an isolated pair of neutral H and V atoms (lowest electronic state found, relative to the separate atoms) was studied in scalar-relativistic PBE0 (remark: not checked against measurements), where its interaction energy at a separation of 0.25 Å equals 380.2 eV, its interaction energy at a separation of 0.3 Å equals 258.4 eV, its interaction energy at a separation of 0.35 Å equals 179.3 eV, its interaction energy at a separation of 0.4 Å equals 126.6 eV, its interaction energy at a separation of 0.45 Å equals 90.97 eV and its interaction energy at a separation of 0.5 Å equals 66.52 eV.

the Cd + I system (two neutral atoms in free space) (lowest electronic state found, relative to the separate atoms) was studied in scalar-relativistic r2SCAN (remark: not checked against measurements), where its interaction energy at a separation of 1.4 Å equals 51.38 eV, its interaction energy at a separation of 1.5 Å equals 33.94 eV, its interaction energy at a separation of 1.6 Å equals 22.34 eV, its interaction energy at a separation of 1.8 Å equals 9.135 eV, its interaction energy at a separation of 2 Å equals 2.951 eV and its interaction energy at a separation of 2.2 Å equals 0.115 eV.

an isolated pair of neutral C and Hg atoms (lowest electronic state found, relative to the separate atoms) was studied in scalar-relativistic CCSD(T) (remark: not checked against measurements), where its interaction energy at a separation of 1.1 Å equals 34.58 eV, its interaction energy at a separation of 1.2 Å equals 21.59 eV, its interaction energy at a separation of 1.3 Å equals 13.31 eV, its interaction energy at a separation of 1.4 Å equals 8.006 eV, its interaction energy at a separation of 1.5 Å equals 4.593 eV and its interaction energy at a separation of 1.6 Å equals 2.443 eV.

an isolated pair of neutral Xe and W atoms (lowest electronic state found, relative to the separate atoms) was studied in scalar-relativistic CCSD(T) (remark: not checked against measurements; lacks spin-orbit coupling, which matters here), where its interaction energy at a separation of 2 Å equals 6.253 eV, its interaction energy at a separation of 2.4 Å equals 1.393 eV, its interaction energy at a separation of 2.6 Å equals 0.616 eV, its interaction energy at a separation of 2.8 Å equals 0.248 eV, its interaction energy at a separation of 3 Å equals 0.080 eV and its interaction energy at a separation of 3.25 Å equals -0.011 eV.

Within scalar-relativistic PBE0, the Lu + Os system (two neutral atoms in free space) (lowest electronic state found, relative to the separate atoms) (remark: not checked against measurements) is found to have an interaction energy at a separation of 1 Å of 259.2 eV.

Within scalar-relativistic MP2, the Be + P system (two neutral atoms in free space) (lowest electronic state found, relative to the separate atoms) (remark: not checked against measurements) is found to have an interaction energy at a separation of 0.07 Å of 7857.3 eV, an interaction energy at a separation of 0.1 Å of 4682.2 eV, an interaction energy at a separation of 0.125 Å of 3294.6 eV, an interaction energy at a separation of 0.15 Å of 2436.3 eV, an interaction energy at a separation of 0.2 Å of 1485.5 eV and an interaction energy at a separation of 0.25 Å of 998.3 eV.

an isolated pair of neutral S and Pd atoms (lowest electronic state found, relative to the separate atoms) was studied in scalar-relativistic Hartree-Fock (remark: not checked against measurements), where its interaction energy at a separation of 0.25 Å equals 7923.3 eV, its interaction energy at a separation of 0.3 Å equals 5258.3 eV, its interaction energy at a separation of 0.35 Å equals 3656.2 eV, its interaction energy at a separation of 0.4 Å equals 2553.7 eV, its interaction energy at a separation of 0.45 Å equals 1827.0 eV and its interaction energy at a separation of 0.5 Å equals 1343.0 eV.

the Ga + Hf system (two neutral atoms in free space) (lowest electronic state found, relative to the separate atoms) was studied in scalar-relativistic PBE0 (remark: not checked against measurements; lacks spin-orbit coupling, which matters here), where its interaction energy at a separation of 1.6 Å equals 12.00 eV, its interaction energy at a separation of 1.8 Å equals 4.649 eV, its interaction energy at a separation of 2 Å equals 1.159 eV, its interaction energy at a separation of 2.2 Å equals -0.676 eV and its interaction energy at a separation of 2.4 Å equals -1.532 eV.

Within scalar-relativistic PBE0, the Tc + Lu system (two neutral atoms in free space) (lowest electronic state found, relative to the separate atoms) (remark: not checked against measurements) is found to have an interaction energy at a separation of 0.35 Å of 10205.4 eV, an interaction energy at a separation of 0.4 Å of 6979.6 eV, an interaction energy at a separation of 0.45 Å of 4885.8 eV, an interaction energy at a separation of 0.5 Å of 3428.7 eV, an interaction energy at a separation of 0.6 Å of 1789.1 eV and an interaction energy at a separation of 0.7 Å of 1008.7 eV.

Within scalar-relativistic r2SCAN, the Ca + Ge system (two neutral atoms in free space) (lowest electronic state found, relative to the separate atoms) (remark: not checked against measurements) is found to have an interaction energy at a separation of 0.2 Å of 11710.5 eV, an interaction energy at a separation of 0.25 Å of 7136.8 eV, an interaction energy at a separation of 0.3 Å of 4617.1 eV, an interaction energy at a separation of 0.35 Å of 3158.1 eV, an interaction energy at a separation of 0.4 Å of 2263.0 eV and an interaction energy at a separation of 0.45 Å of 1647.6 eV.

Within scalar-relativistic LDA, the Xe + Ir system (two neutral atoms in free space) (lowest electronic state found, relative to the separate atoms) (remark: not checked against measurements) is found to have an interaction energy at a separation of 0.4 Å of 8782.5 eV, an interaction energy at a separation of 0.45 Å of 6109.8 eV, an interaction energy at a separation of 0.5 Å of 4404.6 eV, an interaction energy at a separation of 0.6 Å of 2453.0 eV, an interaction energy at a separation of 0.7 Å of 1414.1 eV and an interaction energy at a separation of 0.8 Å of 841.9 eV.

the Sc + Sn system (two neutral atoms in free space) (lowest electronic state found, relative to the separate atoms) was studied in scalar-relativistic PBE0 (remark: not checked against measurements), where its interaction energy at a separation of 0.25 Å equals 10763.9 eV, its interaction energy at a separation of 0.3 Å equals 7027.2 eV, its interaction energy at a separation of 0.35 Å equals 4734.9 eV, its interaction energy at a separation of 0.4 Å equals 3321.3 eV, its interaction energy at a separation of 0.45 Å equals 2407.5 eV and its interaction energy at a separation of 0.5 Å equals 1797.0 eV.

the Ba + Hf system (two neutral atoms in free space) (lowest electronic state found, relative to the separate atoms) was studied in scalar-relativistic r2SCAN (remark: not checked against measurements; lacks spin-orbit coupling, which matters here), where its interaction energy at a separation of 1.8 Å equals 11.62 eV, its interaction energy at a separation of 2 Å equals 4.628 eV, its interaction energy at a separation of 2.2 Å equals 1.178 eV, its interaction energy at a separation of 2.4 Å equals -0.368 eV and its interaction energy at a separation of 2.6 Å equals -1.048 eV.

Within scalar-relativistic PBE0, the H + Cd system (two neutral atoms in free space) (lowest electronic state found, relative to the separate atoms) (remark: not checked against measurements) is found to have an interaction energy at a separation of 1.2 Å of 2.395 eV, an interaction energy at a separation of 1.3 Å of 0.973 eV, an interaction energy at a separation of 1.4 Å of 0.089 eV and an interaction energy at a separation of 1.5 Å of -0.434 eV.

Within scalar-relativistic Hartree-Fock, the La + Hf system (two neutral atoms in free space) (lowest electronic state found, relative to the separate atoms) (remark: not checked against measurements) is found to have an interaction energy at a separation of 0.4 Å of 8580.2 eV, an interaction energy at a separation of 0.45 Å of 5913.6 eV, an interaction energy at a separation of 0.5 Å of 4219.5 eV, an interaction energy at a separation of 0.6 Å of 2303.5 eV, an interaction energy at a separation of 0.7 Å of 1317.6 eV and an interaction energy at a separation of 0.8 Å of 786.5 eV.

the Cu + Sn system (two neutral atoms in free space) (lowest electronic state found, relative to the separate atoms) was studied in scalar-relativistic LDA (remark: not checked against measurements), where its interaction energy at a separation of 1.3 Å equals 37.11 eV, its interaction energy at a separation of 1.4 Å equals 22.71 eV, its interaction energy at a separation of 1.5 Å equals 13.43 eV, its interaction energy at a separation of 1.6 Å equals 7.319 eV, its interaction energy at a separation of 1.8 Å equals 0.810 eV and its interaction energy at a separation of 2 Å equals -1.836 eV.

the Ba + Re system (two neutral atoms in free space) (lowest electronic state found, relative to the separate atoms) was studied in scalar-relativistic r2SCAN (remark: not checked against measurements), where its interaction energy at a separation of 0.9 Å equals 508.6 eV, its interaction energy at a separation of 1 Å equals 320.2 eV and its interaction energy at a separation of 1.1 Å equals 203.3 eV.

Within scalar-relativistic MP2, the B + Os system (two neutral atoms in free space) (lowest electronic state found, relative to the separate atoms) (remark: not checked against measurements) is found to have an interaction energy at a separation of 0.5 Å of 587.7 eV and an interaction energy at a separation of 0.6 Å of 327.6 eV.

the N + Si system (two neutral atoms in free space) (lowest electronic state found, relative to the separate atoms) was studied in scalar-relativistic PBE0 (remark: not checked against measurements), where its interaction energy at a separation of 0.9 Å equals 37.78 eV, its interaction energy at a separation of 1 Å equals 19.97 eV, its interaction energy at a separation of 1.1 Å equals 8.762 eV, its interaction energy at a separation of 1.2 Å equals 2.055 eV, its interaction energy at a separation of 1.3 Å equals -1.719 eV and its interaction energy at a separation of 1.4 Å equals -3.633 eV.

Within scalar-relativistic Hartree-Fock, the Ru + Sb system (two neutral atoms in free space) (lowest electronic state found, relative to the separate atoms) (remark: not checked against measurements) is found to have an interaction energy at a separation of 0.8 Å of 632.5 eV, an interaction energy at a separation of 0.9 Å of 398.5 eV, an interaction energy at a separation of 1 Å of 259.4 eV, an interaction energy at a separation of 1.1 Å of 171.6 eV, an interaction energy at a separation of 1.2 Å of 114.1 eV and an interaction energy at a separation of 1.3 Å of 76.42 eV.

Within scalar-relativistic ωB97M-V, the O + Co system (two neutral atoms in free space) (lowest electronic state found, relative to the separate atoms) (remark: not checked against measurements) is found to have an interaction energy at a separation of 0.4 Å of 867.4 eV, an interaction energy at a separation of 0.45 Å of 603.0 eV, an interaction energy at a separation of 0.5 Å of 421.1 eV, an interaction energy at a separation of 0.6 Å of 214.1 eV, an interaction energy at a separation of 0.7 Å of 115.5 eV and an interaction energy at a separation of 0.8 Å of 65.19 eV.

Within scalar-relativistic LDA, an isolated pair of neutral Cr and Y atoms (lowest electronic state found, relative to the separate atoms) (remark: not checked against measurements) is found to have an interaction energy at a separation of 1.2 Å of 38.37 eV, an interaction energy at a separation of 1.3 Å of 22.26 eV, an interaction energy at a separation of 1.4 Å of 12.22 eV, an interaction energy at a separation of 1.5 Å of 6.118 eV, an interaction energy at a separation of 1.6 Å of 2.302 eV and an interaction energy at a separation of 1.8 Å of -1.136 eV.

the Mn + Ta system (two neutral atoms in free space) (lowest electronic state found, relative to the separate atoms) was studied in scalar-relativistic MP2 (remark: not checked against measurements; lacks spin-orbit coupling, which matters here), where its interaction energy at a separation of 1 Å equals 112.9 eV.

Within scalar-relativistic PBE0, an isolated pair of neutral Ag and Ba atoms (lowest electronic state found, relative to the separate atoms) (remark: not checked against measurements) is found to have an interaction energy at a separation of 1.4 Å of 48.79 eV, an interaction energy at a separation of 1.5 Å of 32.33 eV, an interaction energy at a separation of 1.6 Å of 21.48 eV, an interaction energy at a separation of 1.8 Å of 9.450 eV, an interaction energy at a separation of 2 Å of 3.906 eV and an interaction energy at a separation of 2.2 Å of 1.195 eV.

the S + Cr system (two neutral atoms in free space) (lowest electronic state found, relative to the separate atoms) was studied in scalar-relativistic CCSD(T) (remark: not checked against measurements), where its interaction energy at a separation of 0.5 Å equals 804.2 eV, its interaction energy at a separation of 0.6 Å equals 474.1 eV, its interaction energy at a separation of 0.7 Å equals 290.6 eV, its interaction energy at a separation of 0.8 Å equals 174.0 eV, its interaction energy at a separation of 0.9 Å equals 103.9 eV and its interaction energy at a separation of 1 Å equals 63.89 eV.

the Br + Ba system (two neutral atoms in free space) (lowest electronic state found, relative to the separate atoms) was studied in scalar-relativistic Hartree-Fock (remark: not checked against measurements), where its interaction energy at a separation of 0.3 Å equals 11289.1 eV, its interaction energy at a separation of 0.35 Å equals 7697.5 eV, its interaction energy at a separation of 0.4 Å equals 5288.7 eV, its interaction energy at a separation of 0.45 Å equals 3753.2 eV, its interaction energy at a separation of 0.5 Å equals 2761.5 eV and its interaction energy at a separation of 0.6 Å equals 1604.9 eV.

Within scalar-relativistic ωB97M-V, the Si + Sc system (two neutral atoms in free space) (lowest electronic state found, relative to the separate atoms) (remark: not checked against measurements) is found to have an interaction energy at a separation of 1 Å of 75.58 eV, an interaction energy at a separation of 1.1 Å of 47.75 eV, an interaction energy at a separation of 1.2 Å of 30.06 eV, an interaction energy at a separation of 1.3 Å of 19.07 eV, an interaction energy at a separation of 1.4 Å of 12.15 eV and an interaction energy at a separation of 1.5 Å of 7.675 eV.

the Fe + Ga system (two neutral atoms in free space) (lowest electronic state found, relative to the separate atoms) was studied in scalar-relativistic LDA (remark: not checked against measurements), where its interaction energy at a separation of 0.25 Å equals 8495.7 eV, its interaction energy at a separation of 0.3 Å equals 5508.5 eV, its interaction energy at a separation of 0.35 Å equals 3782.1 eV, its interaction energy at a separation of 0.4 Å equals 2580.5 eV, its interaction energy at a separation of 0.45 Å equals 1771.5 eV and its interaction energy at a separation of 0.5 Å equals 1249.0 eV.

an isolated pair of neutral Ne and Tc atoms (lowest electronic state found, relative to the separate atoms) was studied in scalar-relativistic ωB97M-V (remark: not checked against measurements), where its interaction energy at a separation of 0.2 Å equals 8128.3 eV, its interaction energy at a separation of 0.25 Å equals 5042.0 eV, its interaction energy at a separation of 0.3 Å equals 3282.2 eV, its interaction energy at a separation of 0.35 Å equals 2241.5 eV, its interaction energy at a separation of 0.4 Å equals 1597.0 eV and its interaction energy at a separation of 0.45 Å equals 1172.0 eV.

an isolated pair of neutral K and Sc atoms (lowest electronic state found, relative to the separate atoms) was studied in scalar-relativistic PBE0 (remark: not checked against measurements), where its interaction energy at a separation of 1.8 Å equals 5.305 eV, its interaction energy at a separation of 2 Å equals 2.727 eV, its interaction energy at a separation of 2.2 Å equals 1.461 eV, its interaction energy at a separation of 2.4 Å equals 0.774 eV, its interaction energy at a separation of 2.6 Å equals 0.358 eV and its interaction energy at a separation of 2.8 Å equals 0.106 eV.

Within scalar-relativistic r2SCAN, an isolated pair of neutral He and Ga atoms (lowest electronic state found, relative to the separate atoms) (remark: not checked against measurements) is found to have an interaction energy at a separation of 0.7 Å of 52.21 eV, an interaction energy at a separation of 0.8 Å of 32.24 eV, an interaction energy at a separation of 0.9 Å of 20.19 eV, an interaction energy at a separation of 1 Å of 12.89 eV, an interaction energy at a separation of 1.1 Å of 8.430 eV and an interaction energy at a separation of 1.2 Å of 5.653 eV.

the Fe + Sn system (two neutral atoms in free space) (lowest electronic state found, relative to the separate atoms) was studied in scalar-relativistic Hartree-Fock (remark: not checked against measurements), where its interaction energy at a separation of 0.3 Å equals 8243.4 eV, its interaction energy at a separation of 0.35 Å equals 5561.8 eV, its interaction energy at a separation of 0.4 Å equals 3885.3 eV, its interaction energy at a separation of 0.45 Å equals 2809.3 eV, its interaction energy at a separation of 0.5 Å equals 2049.3 eV and its interaction energy at a separation of 0.6 Å equals 1090.8 eV.